Compound & System & Theory & Remark & Site-projected s spin magnetisation (PAW sphere) [electrons] & Atomic p spin population (PAW sphere) [electrons] & d-projected spin population within the atomic PAW sphere [electrons] \\
\hline
am-InGaZnO$_4$ & In atom (neighbours O at 2.07, 2.09, 2.11, 2.12 and 2.30 Å; nearest metal Zn at 3.02 Å; 5.78 Å from the defect) at an O vacancy holding one H (charge 0; as H on metal; the missing O was bonded to 1 Ga and 2 Zn; nearest metals Zn at 1.9 Å, Ga at 1.9 Å, Zn at 2.2 Å, Ga at 2.8 Å and Zn at 2.9 Å) & DFT (r2SCAN) & a learned potential made the glass; the structure isn't a minimum in HSE06; this form is never the stable one in HSE06 & 0.001 & 0.002 & 0.002 \\